r2SCAN gives ErRhSi (Pnma, orthorhombic) a mean on site force constant (Er) of 132 N/m, a mean on site force constant (Rh) of 131 N/m and a mean on site force constant (Si) of 148 N/m.
r2SCAN+U gives CeB2O4Cl (P-1, triclinic) a mean phonon frequency (Ce) of 123 cm-1, a mean phonon frequency (B) of 907 cm-1, a mean phonon frequency (O) of 533 cm-1 and a mean phonon frequency (Cl) of 154 cm-1.